Calculated properties

crystal & symmetry & system & theory & atomic volume [A^3/atom] \\
\hline
Sn$_3$GeW$_4$O$_{16}$ & R3 & - & HSE06 hybrid DFT & 18.5 \\
intermetallic Zr$_8$In & I4/mmm & - & r2SCAN meta-GGA & 23.0 \\
KAu2Sn2 & I4/mmm & - & r²SCAN+rVV10 & 26.0 \\
Fe$_4$CoAs$_4$H & I4/m & - & r2SCAN meta-GGA & 13.7 \\
NbMo3Co4Si4 & C2 & no spin & r2SCAN meta-GGA & 12.2 \\
wurtsalt ZnZrN2 & P3m1 & - & r2SCAN meta-GGA & 12.3 \\
CsZr8W44Bi8 & P4/mmm & - & r²SCAN+rVV10 & 20.3 \\
Ti8Ge16O47Se & P1 & - & HSE06 hybrid DFT & 13.1 \\
Ag2SnCl4 & I4/mmm & - & r²SCAN+rVV10 & 24.4 \\
ScReO5 & Pnma & - & r2SCAN meta-GGA & 19.7 \\
magnesium cobalt oxide (Mg$_7$Co$_2$O$_9$) & Fm$\bar{3}$m & - & r²SCAN+U & 9.4 \\
lead magnesium telluride (PbMg$_{11}$Te$_{12}$) & P3m1 & - & r2SCAN meta-GGA & 34.8 \\